First-principles data

HoCoNi₂Be₂ [Cmmm]; r2SCAN; average volume per atom 12.0 Å^3/atom